Computed values

CaInGe (P3m1); r²SCAN; basal-plane resistivity scaling figure of merit (ρ0λ): 25.03 10⁻¹⁶ Ω m²; ρλ along the c-axis: 16.37 10⁻¹⁶ Ω m²
Zr2ZnC (R-3m); r²SCAN; basal-plane resistivity scaling figure of merit (ρ0λ): 15.68 10⁻¹⁶ Ω m²; ρλ along the c-axis: 30.61 10⁻¹⁶ Ω m²
sodium (Im-3m), -0.75% biaxial strain in the (111) plane; r²SCAN+D3(BJ)-ATM; basal-plane resistivity scaling figure of merit (ρ0λ): 13.87 10⁻¹⁶ Ω m²; ρλ along the c-axis: 13.88 10⁻¹⁶ Ω m²; average in-plane stress (σxx + σyy)/2 (tensile > 0): -0.119 GPa
Rh2CuAl (P4/mmm), on the lattice of Ni2CuAl; GGA-PBEsol; basal-plane resistivity scaling figure of merit (ρ0λ): 5.602 10⁻¹⁶ Ω m²; ρλ along the c-axis: 6.312 10⁻¹⁶ Ω m²